First-principles data

subsurface C interstitial in Si/Ti-terminated C54-TiSi<sub>2</sub>(131), axes a < b < c, 1.4 C atoms/nm², most stable site 2.15–4.3 Å below the surface; RPBE on rescaled rev-vdW-DF2 geometries (remark: the same calculation in rev-vdW-DF2 missed its lab check on pure metals); absorption energy (C taken from gaseous CH4 minus 2 H2, negative if exothermic): 3.24 eV; energy relative to C on the surface: 1.18 eV
Rh(100) with subsurface interstitial B, most stable subsurface site at depths of 2.15 to 4.3 Å, 1.7 B per nm²; r²SCAN+rVV10 on rescaled rev-vdW-DF2 geometries (remark: the same calculation in rev-vdW-DF2 missed its lab check on pure metals); absorption energy (B taken from gaseous BH3 minus 3/2 H2, negative if exothermic): -1.26 eV; energy relative to B on the surface: 1.21 eV
interstitial hydrogen under the surface of ferromagnetic nickel(100), H coverage of 1.8 atoms/nm², most favorable site at most 2.15 Å beneath the surface; r²SCAN+rVV10 on rescaled rev-vdW-DF2 geometries (remark: the same calculation in rev-vdW-DF2 missed its lab check on pure metals); absorption energy (H taken from gaseous ½ H2, negative if exothermic): 0.25 eV; energy relative to H on the surface: 0.85 eV